RbZnScTe₃ (#63) was studied in r2SCAN+rVV10, where its atomic volume equals 31.7 A^3/atom.
HoY₇O₁₂ (#24) was studied in DFT-r2SCAN, where its atomic volume equals 14.9 A^3/atom.
LuBiTe₃ (#160) was studied in r2SCAN+rVV10, where its atomic volume equals 33.6 A^3/atom.
Within r2SCAN+U, BaCoTeO6 (P312) is found to have an atomic volume of 14.4 A^3/atom.